DFT results

Crystal & Symmetry & Theory & Mean Bader charge on holmium atoms [e] & Mean Bader charge on copper atoms [e] & Mean Bader charge on germanium atoms [e] & Mean Bader charge on oxygen atoms [e] \\
\hline
triclinic CuGe₄Ho₂O₁₂ & P1̄, No. 2 & r2SCAN+U & 2.27 & 1.29 & 2.49 & -1.32 \\